| Compound | Symmetry | Case | Functional | Remark | Result | experimental value |
|---|---|---|---|---|---|---|
| monoclinic Ni2Pt(010) surface | C2/m, No. 12 | 3.7 Å film | GGA-PBEsol | - | WF 5.39 eV | - |
| monoclinic Au2Pd16Mg9Ca9Si18 | Cm, No. 8 | close pair | GGA-PBEsol | doubtful | defect–defect interaction energy (negative if attractive) 0.005 eV | - |
| rhombohedral In5N2PAs2(11-20) surface | R3m, No. 160 | 7.9 Å film | HSE06 | - | ionization energy 5.46 eV | - |
| CoSe2 | Fd-3m | (001) surface, 11.9 Å film | LDA | - | calculated band gap 0.00 eV | bulk CoSe2 (pyrite, Pa-3): band gap 0 eV (a metal, no gap) |
| cubic TaFeSr2O6 | Fm-3m, No. 225 | P_O, 1 in 24 | SOGGA | not the ground state; doubtful: the moment doesn't fit the electron count, so bands are partly filled on this k-mesh | total magnetization of the cell 14.8 μ_B; largest atomic spin magnetic moment 3.919 μ_B | - |
| orthorhombic SnGe5Si8 | Imm2, No. 44 | As_Ge (site 3 of 5), 1 in 10 | GGA-PBEsol | doubtful | substitutional energy 0.48 eV | - |
| tetragonal NiPt4Sr2Si3 | P-4m2, No. 115 | neutral V_Si (4-fold site), 30-atom cell, from the pure elements | HSE06 | doubtful: it includes the strain energy of another functional's geometry | ΔEf 1.55 eV | - |
| Sc4RhNi2 | R-3m | - | SevenNet-l3i5 (machine-learned potential) | - | lowest Γ-point phonon frequency excluding acoustic modes (imaginary reported as negative) 64.90 cm⁻¹ | - |
| orthorhombic NiFe5B6 | Amm2, No. 38 | - | GGA-PBEsol | - | unit cell dimension a 9.068 Å; cell parameter along the b axis 2.796 Å; lattice constant c 7.286 Å | - |
| cubic CeCs2I6(111) surface | Fm-3m, No. 225 | 20.3 Å film | SCAN+rVV10 | doubtful: it includes the strain energy of another functional's geometry | γ_surf 0.11 J/m2 | - |
| trigonal Pt3SnZrSe10 | P3m1, No. 156 | neutral V_Pt (site 2 of 3), 45-atom cell | r2SCAN+D3(BJ) | - | average nearest-neighbor outward relaxation at the defect site 0.065 Å; largest host-atom relaxation distance 0.181 Å | - |
| PtVMoSe6 | Cm | sheet, 1 layer | rVV10 | - | WF 5.53 eV | - |
| Ba3Mg2 | P4/mmm | (101) surface, 8.4 Å film | HSE03 | - | calculated band gap 0.00 eV | - |
| pilsenite (Bi4Te3) | - | - | CAM-B3LYP | doubtful | calculated widest band gap in the vicinity of the Fermi level 1.692 eV; calculated HOMO-LUMO energy gap ΔEHL 1.692 eV | - |
| rhombohedral YLi2O6I(11-20) surface | R-3, No. 148 | 10.3 Å film | HISS | - | electron affinity (EA) 4.31 eV | - |
| hexagonal AuCaSb | P63mc, No. 186 | - | r²SCAN | - | lowest Γ-point phonon frequency excluding acoustic modes (imaginary reported as negative) 46.36 cm⁻¹ | - |